First-principles data

gaseous VH(OEt)3, name: triethoxohydridovanadium / ωB97M-V without VV10//ωB97X-D3(BJ) (remark: not checked against measurements) / rotationally averaged electronic polarisability in the static limit 19.2 Å^3